Computed values

Within SevenNet-0+D3(BJ) (machine-learned potential), BaSiSe3 (space group C2/m) (remark: without LO-TO splitting) is found to have a highest phonon wavenumber at q = 0 (without LO–TO splitting) of 421 cm^-1.
MgYAlPb2 (space group P3m1) was studied in DFT-r2SCAN (remark: without LO-TO splitting), where its highest phonon wavenumber at q = 0 (without LO–TO splitting) equals 239 cm^-1.
Ga4PAs2Sb (space group I-4) was studied in mTASK, where its directionally averaged hole effective mass (harmonic mean) equals 0.150 m0.
Within optB86b-vdW, Cu5InTe (space group P4/mmm) is found to have a theoretical energy gap of 0.00 eV.